Q: What does rev-vdW-DF2 give for cyclo[CH2CH2CH2CH2CH2] adsorbed on Si-terminated HfSi(210) (axes b < c < a) (remark: this method missed its lab check)?
A: The adsorbate binding energy (negative = attractive) is -0.59 eV and the E_f (vs. CH4(g), H2(g)) is 2.86 eV.

Task: estimate the LAK on r2SCAN geometries result for an In atom (bonded to 5 O; to 6 O without the defect; 2.70 Å from the defect) at an O vacancy (charge +2; the missing O was bonded to 3 In and 1 Ga; nearest metals In at 2.4 Å, In at 2.5 Å, Ga at 2.7 Å, In at 2.7 Å and Ga at 3.2 Å) in amorphous In-Ga-O with In:Ga = 1:1 (remark: such values missed their lab check, which had only other elements; a learned potential made the glass; the structure isn't a minimum in HSE06).
Answer: ¹¹⁵In quadrupole coupling C_Q (eQV_zz/h) -118 MHz